Within r²SCAN on HSE06 geometries, Cd(Ga) in beta-gallium sesquioxide (charge 0, spin 1/2, on the Ga site with 6 O at a mean 2.00 Å, about C1 symmetry, nucleus: Ga with 6 O at 1.94 to 2.03 Å, 2.02 Å from the atom with the most spin) (remark: the isotropic part lacks core polarization; in a test radical the isotropic part was over 25% off the all-electron value) is found to have an isotropic hf interaction constant a of ⁶⁹Ga of -42.5 MHz and a dipolar hyperfine coupling T(⁶⁹Ga) (A∥ = A_iso + 2T) of 0.17 MHz.
Within r²SCAN on HSE06 geometries, Au(Ga) in zinc-blende gallium monophosphide (charge +1, spin 3/2, about Td symmetry, nucleus: Ga with 4 P at 2.35 to 2.37 Å, 3.85 Å from the atom with the most spin, mean of 12 alike) (remark: the ground state is unsure; the isotropic part lacks core polarization; in a test radical the isotropic part was over 25% off the all-electron value) is found to have an isotropic hf interaction constant a of ⁶⁹Ga of -5.10 MHz and a dipolar hyperfine coupling T(⁶⁹Ga) (A∥ = A_iso + 2T) of 1.65 MHz.
Within DD-PBE0 on HSE06 geometries, N on As's site next to Se on As's site in zinc-blende GaAs (F-43m) (charge 0, spin 1/2, about Cs symmetry, nucleus: Ga with 1 N at 2.06 Å and 3 As at 2.50 to 2.52 Å, 3.36 Å from the atom with the most spin, mean of 2 alike) (remark: this charge is never the stable one; the cell is far too small for this state; the isotropic part lacks core polarization) is found to have an isotropic hf interaction constant a of ⁶⁹Ga of 430 MHz and a dipolar hyperfine coupling T(⁶⁹Ga) (A∥ = A_iso + 2T) of 3.22 MHz.
Within hybrid DFT (HSE06), Be on Ga's site next to Mn on Ga's site in wurtzite GaN (P63mc) (charge -1, spin 2, about Cs symmetry, nucleus: Ga with 4 N at 1.95 to 1.96 Å, 3.18 Å from the atom with the most spin) (remark: the isotropic part lacks core polarization) is found to have an isotropic hf interaction constant a of ⁶⁹Ga of 9.83 MHz and a dipolar hyperfine coupling T(⁶⁹Ga) (A∥ = A_iso + 2T) of 0.72 MHz.
Tc replacing Ga in InGaZnO$_{4}$ (No. 10) (Ga and Zn ordered in rows, charge 0, spin 2, about Cs symmetry, nucleus: Ga with 5 O at 1.91 to 2.02 Å, 3.15 Å from the atom with the most spin) was studied in hybrid DFT (HSE06) (remark: the isotropic part lacks core polarization), where its isotropic hf interaction constant a of ⁶⁹Ga equals 23.6 MHz and its dipolar hyperfine coupling T(⁶⁹Ga) (A∥ = A_iso + 2T) equals 0.93 MHz.